[MACE-MPA-0 (machine-learned potential)] Ir5Pt3 in I-4m2, tetragonal: E_f = 0.1 eV atom⁻¹
[DFT (LDA)] ScLaRu2O6 in C2/m, monoclinic (remark: doubtful: it includes the strain energy of another functional's geometry): E_f = -2.2 eV atom⁻¹
[rSCAN] InAlW2O8 in P-3m1 (remark: doubtful: it includes the strain energy of another functional's geometry): E_f = -2.3 eV atom⁻¹
[DFT-PBEsol] BaMgLa2O5 in Immm, orthorhombic: E_f = -3.2 eV atom⁻¹
[TM] Y3Sc3C2 in C2/m, monoclinic, C2/m ordering, 50% unlike pairs (remark: doubtful: it includes the strain energy of another functional's geometry): E_f = -0.3 eV atom⁻¹
[DFT (LDA)] CaAg2C2O6 in P-3, trigonal (remark: doubtful: it includes the strain energy of another functional's geometry): E_f = -1.6 eV atom⁻¹
[rVV10] IrCo3Ni in Imm2: E_f = 0.0 eV atom⁻¹
[MS0] Pb3CdS4 in Imma (remark: doubtful: it includes the strain energy of another functional's geometry): E_f = -0.5 eV atom⁻¹
[vdW-DF-cx] In2Ga4AlP7 in R3m, rhombohedral (remark: doubtful: it includes the strain energy of another functional's geometry): E_f = -0.3 eV atom⁻¹
[PET-MAD-S 1.6 (machine-learned potential)] SrAgAs in I4_1md, tetragonal: E_f = -0.9 eV atom⁻¹
[DFT-HSE06] HfVSb in I4/mmm, tetragonal: E_f = -0.5 eV atom⁻¹
[DFT-PBEsol] MnCrP2 in P63/mmc: E_f = -0.6 eV atom⁻¹
[DFT (LDA)] Rb2KAu3Bi2 in R-3m, rhombohedral (remark: doubtful: it includes the strain energy of another functional's geometry): E_f = -0.3 eV atom⁻¹
[DFT-PBEsol] SrGeCl6 in Fm-3m, cubic: E_f = -1.3 eV atom⁻¹
[r2SCAN+rVV10] Ti2PtS6 in P-3m1, trigonal (remark: doubtful: it includes the strain energy of another functional's geometry): E_f = -1.2 eV atom⁻¹
[DFT-HSE06] Y3LuTe2SeS in Pm (remark: doubtful: it includes the strain energy of another functional's geometry): E_f = -1.8 eV atom⁻¹
[DFT-PBEsol] La2FeRhO6 in R-3: E_f = -2.4 eV atom⁻¹
[MS-PBEl] Cu2Au2In3Sn in Pmm2 (remark: doubtful: it includes the strain energy of another functional's geometry): E_f = -0.1 eV atom⁻¹
[DFT-r2SCAN] Ta3W13 in Amm2: E_f = -0.1 eV atom⁻¹
[PET-OMat-S (machine-learned potential)] PuOs2Ge2 in I4/mmm: E_f = -0.2 eV atom⁻¹
[DFT (LDA)] CaCuOS in P6_3mc, hexagonal (remark: doubtful: it includes the strain energy of another functional's geometry): E_f = -1.7 eV atom⁻¹
[r2SCAN+D3(BJ)] C46H44N6Se2 in P-1, triclinic: E_f = 0.0 eV atom⁻¹
[DFT-r2SCAN] Mg2PbGeO4 in Cm, monoclinic: E_f = -1.8 eV atom⁻¹
[PET-MAD-S 1.6 (machine-learned potential)] Mg2AgF5 in Cmcm: E_f = -3.1 eV atom⁻¹
[DFT-r2SCAN] HfPo in Fm-3m, cubic: E_f = 0.3 eV atom⁻¹
[DFT-HSE06] Zr3NbIn2C2 in P3m1: E_f = -0.8 eV atom⁻¹
[r2SCAN+rVV10] Ba2MnIn2O6 in R-3m: E_f = -2.0 eV atom⁻¹
[OFR2] MgHf2Pt4Zn in R-3m (remark: doubtful: it includes the strain energy of another functional's geometry): E_f = -0.9 eV atom⁻¹
[SOGGA] Ba2IrCuGa4 in Amm2 (remark: doubtful: it includes the strain energy of another functional's geometry): E_f = -0.4 eV atom⁻¹
[rSCAN] 1T-titanium disulfide (remark: doubtful: it includes the strain energy of another functional's geometry): E_f = -1.5 eV atom⁻¹ [measured: formation enthalpy -407.1 kJ/mol (hexagonal, 298 K)]
[r2SCAN-L] Zr6PdBi2 in P-62m: E_f = -0.4 eV atom⁻¹
[WC] Pb2HfTiO6 in P4/mmm: E_f = -2.4 eV atom⁻¹